Crystal, Space group, Case, Theory, Remark, Result, expt.
RuAgF6, R-3, "uniaxial strain ∥ [0001]: +2.4%, transverse dimensions constant", SCAN, "doubtful: the run may have ended in a false, metastable or unconverged electronic or spin state", largest spin moment on one atom 0.372 μB, -
NaSrSbCl6, P312, -, LDA, -, mean electron mass 1.07 m_e, -
Ni3AgSn2Sb, Cm, -, r²SCAN, -, volume 17 Å³/atom, -
Zr4VGe3, I4/mcm, -, r²SCAN, -, density of states within about 0.4 eV of the Fermi level 0.662 states/eV per atom, -
NbP6O12, R-3, "+2.4% (0001) biaxial strain, out-of-plane dimension fixed", r2SCAN-L, -, density of states within about 0.4 eV of the Fermi level 0.289 states/eV per atom, -
Ti4Si5Ge3, Cm, in the unit cell of Zr4Si5Ge3, revTPSS, -, density of states within about 0.4 eV of the Fermi level 0.435 states/eV per atom, -
ReW3S4Te4, Pm, -, r2SCAN+D3(BJ), -, energy of formation -0.4 eV/atom, -
SiGe, Cm, in the unit cell of SiSn, LDA, -, calculated band gap 0.0 eV, "Si0.5Ge0.5 (alloy, amorphous): optical gap 1.45 eV (film, hydrogenated a-Si,Ge:H, about 50 at.% Ge, glow discharge, Tauc plot)"
Ce3Co2Zn2, C2/m, pressurized to 3 GPa, r²SCAN, -, longest distance from Ce to its first shell of neighbours 3.032 Å; change in volume -5.161 %, -
PbZn3S4, R3m, -, PET-OMAD-S (machine-learned potential), -, energy of formation -0.7 eV/atom, -
PtNi7B4, Cmm2, -, HSEsol, -, density of states within about 0.4 eV of the Fermi level 0.366 states/eV per atom, -
MoCd12, Im-3, -, MACE-MPA-0 (machine-learned potential), -, lowest optical phonon at the zone centre (negative if imaginary) 35.15 cm⁻¹, -